| Formula | Space group | System | Functional | Remark | Zn impurity formation energy, referenced to bulk Zn and bulk Al [eV] |
|---|---|---|---|---|---|
| Mo3Al | #223 | substitutional Zn impurity at the Al site (ZnAl) | PBEsol on r2SCAN geometries | not checked against measurements | 0.89 |